DFT results

Zr3ScN4 (C2/m), (31-1) slab
functional: DFT (r2SCAN)
E_surf: 1.57 J/m2

ordered Mg0.5Cd0.5 (Pmma), (011) slab
functional: DFT (r2SCAN)
E_vac − E_F: 3.87 eV

CuCrTi4Ge5 (I222), (100) slab
functional: DFT (r2SCAN)
E_vac − E_F: 4.86 eV

Sc2GaAs (Cmcm), (111) surface
functional: DFT (r2SCAN)
E_vac − E_F: 4.01 eV

GaRuCo (P6_3/mmc), (21-30) slab
functional: DFT (r2SCAN)
E_vac − E_F: 4.67 eV

SrRaNI (R-3m)
functional: r²SCAN+rVV10
bulk modulus B: 42 GPa

Fe2Bi5O12 (C2/m)
functional: DFT (r2SCAN)
V/N: 13.7 Å³ per atom

Ni2GeO4 (Fd-3m), transition: Néel
functional: HSE06 fit to orders
HSE06 Weiss constant from a fit to ordered spin states: 13 K
lab value: Curie-Weiss temperature -6 K (cubic)

CoNi5S8 (R-3m)
functional: DFT (r2SCAN)
magnetic moment: 0.00 μB/atom

ScBi3O6 (R-3)
functional: DFT (r2SCAN)
bulk modulus B: 74 GPa

Co13Fe2 (I4/mmm)
functional: DFT (r2SCAN)
V/N: 11.1 Å³ per atom

BiS (P-3m1)
functional: r²SCAN+rVV10
ΔH_f: -0.34 eV atom⁻¹